Calculated properties

| Formula | Space group | System | Theory | Result |
|---|---|---|---|---|
| Mn3Fe2Co2 | Fmmm, #69 | +0.8% uniaxial strain parallel to [001] | r²SCAN | maximum distance from Co to its first-shell neighbors 2.966 Å; average transverse strain -0.201 % |
| Ti2Ta2CoAl7 | Imm2, #44 | -0.5% equibiaxial strain in (001) | GGA-PBEsol | maximum distance from Co to its first-shell neighbors 2.764 Å; perpendicular strain ε⊥ along the (001) normal 0.424 % |
| SiCoGe | Pnma, #62 | +1% uniaxial strain parallel to [010] | r²SCAN | maximum distance from Co to its first-shell neighbors 2.523 Å; average transverse strain -0.305 % |
| Co6HfTaTiSi6 | Fmm2, #42 | at 10 GPa | r²SCAN | maximum distance from Co to its first-shell neighbors 2.186 Å; relative volume variation -4.217 % |
| CoGaGe | Pnma, #62 | -2.25% equibiaxial strain in (001) | r²SCAN | maximum distance from Co to its first-shell neighbors 2.627 Å; perpendicular strain ε⊥ along the (001) normal 2.127 % |
| Mn3Co5 | Pmm2 | - | GGA-PBEsol | maximum distance from Co to its first-shell neighbors 2.453 Å |
| Zr2Co2Ni | Immm, #71 | +0.8% equibiaxial strain in (001) | r²SCAN | maximum distance from Co to its first-shell neighbors 2.804 Å; perpendicular strain ε⊥ along the (001) normal -0.975 % |